DFT results

According to DFT-r2SCAN, NiCa₂As₂ in C2/m has a Ni 3d PDOS per atom integrated over occupied states of 9.0, a centroid of the occupied Ni 3d PDOS (EF = 0) of -1.69 eV, an As 4s PDOS per atom integrated over occupied states of 1.7, a centroid of the occupied As 4s PDOS (EF = 0) of -10.76 eV, an As 4p PDOS per atom integrated over occupied states of 4.4 and a centroid of the occupied As 4p PDOS (EF = 0) of -2.74 eV.
At the r²SCAN+rVV10 level, Sc(HCO2)3 in R-3c shows a Sc 3d PDOS per atom integrated over occupied states of 1.2, an occupied Sc 3d band center relative to the valence band maximum of -3.62 eV, a H 1s PDOS per atom integrated over occupied states of 0.8, an occupied H 1s band center relative to the valence band maximum of -5.06 eV, a C 2p PDOS per atom integrated over occupied states of 1.9 and an occupied C 2p band center relative to the valence band maximum of -5.56 eV.